Simulation summary

When Ag2Mg3I8 in C2/m is calculated with r2SCAN+rVV10, the Ag 4d electron count per atom (filled states) is 9.9, the occupied Ag 4d band centre relative to the VBM is -2.78 eV, the I 5p electron count per atom (filled states) is 5.6 and the occupied I 5p band centre relative to the VBM is -1.83 eV.
When Ir4PtGa5 in P4/mmm, no. 123 is calculated with r2SCAN meta-GGA, the average Bader charge of Ir is -0.89 e, the average Bader charge of Pt is -0.76 e and the average Bader charge of Ga is 0.86 e.
When K2Sc2PaS6 in C2/m is calculated with r2SCAN+rVV10, the net magnetization is 0.041 T.
When CuPO4 in Cc, no. 9 is calculated with r2SCAN+rVV10 shifted to the HSE06 gap, the theoretical energy difference ΔE (absorption onset minus band gap) is 0.35 eV, the E_onset (direct absorption, α = 10/μm) is 2.61 eV, the optical absorption coefficient for vertical transitions at a wavelength of 589 nm is 0.00 per μm and the ideal solar cell efficiency for a 0.5 μm thick absorber with direct absorption only is 10.5 %.
We ran r2SCAN+rVV10 on CsAgSe4 in P212121, no. 19 and found that its mean atoms-in-molecules (AIM) basin volume for Cs is 36.1 Å3, its mean atoms-in-molecules (AIM) basin volume for Ag is 22.1 Å3 and its mean atoms-in-molecules (AIM) basin volume for Se is 30.4 Å3.
We ran r2SCAN meta-GGA on Sc6Ge2Se3S in C2/m, no. 12 and found that its Sc 3d electron count per atom (filled states) is 1.8, its centre of gravity of the occupied Sc 3d states with respect to the Fermi energy is -3.00 eV, its Ge 4s electron count per atom (filled states) is 1.4, its centre of gravity of the occupied Ge 4s states with respect to the Fermi energy is -8.74 eV, its Ge 4p electron count per atom (filled states) is 3.4 and its centre of gravity of the occupied Ge 4p states with respect to the Fermi energy is -2.18 eV.
We ran r2SCAN meta-GGA on ZrRh6Ge4 in P-6m2, no. 187 and found that its elastic stiffness constant C11 is 308 GPa, its elastic stiffness constant C12 is 148 GPa, its elastic stiffness constant C13 is 176 GPa, its elastic stiffness constant C33 is 280 GPa and its elastic stiffness constant C44 is 90.3 GPa.
We ran r2SCAN meta-GGA on Ca2Ni3Ge5 in Ibam, no. 72 and found that its ρλ along the worst axis is 22.1 ×10⁻¹⁶ Ω m².
When RbFeMo2O8 in P-3 is calculated with r2SCAN+U, the hole effective mass in the ab plane is 5.1 m_e.
When PtGa2I4Br4 in C2/m, no. 12 is calculated with r2SCAN+rVV10, the abs(C_Q) for I is 1031 MHz and the maximum iodine nuclear quadrupole resonance (NQR) frequency is 299 MHz.
When MgCo6GaC2 in Fm-3m, no. 225 is calculated with r2SCAN meta-GGA, the volume dependence of the magnetic moment, ∂ln m/∂ln V is 1.42 and the bulk modulus of elasticity is 205 GPa.
When LiCd2AlTe4 in I-4, no. 82 is calculated with r2SCAN+rVV10, the shortest Al–Te distance is 2.62 Å, the shortest Li–Te distance is 2.70 Å and the shortest Cd–Te distance is 2.82 Å.
We ran r2SCAN meta-GGA on Y2MnCu3Ga4 in P-4m2 and found that its Y 4d partial density of states at the Fermi level per eV per Y atom is 0.69, its Mn 3d partial density of states at the Fermi level per eV per Mn atom is 0.54, its Cu 3d partial density of states at the Fermi level per eV per Cu atom is 0.12, its Ga 4s partial density of states at the Fermi level per eV per Ga atom is 0.029 and its Ga 4p partial density of states at the Fermi level per eV per Ga atom is 0.41.
We ran r2SCAN+rVV10 on BaSnS2 in Pm, no. 6 and found that its average Bader charge of Ba is 1.45 e, its average Bader charge of Sn is 0.91 e and its average Bader charge of S is -1.18 e.
When ZnMnSe2 in R3m is calculated with HSE06 hybrid DFT, the theoretical bandgap is 2.4 eV.
We ran r2SCAN meta-GGA on La2AgZn7 in P-4m2 and found that its mean atoms-in-molecules (AIM) basin volume for La is 23.3 Å3, its mean atoms-in-molecules (AIM) basin volume for Ag is 22.0 Å3 and its mean atoms-in-molecules (AIM) basin volume for Zn is 18.4 Å3.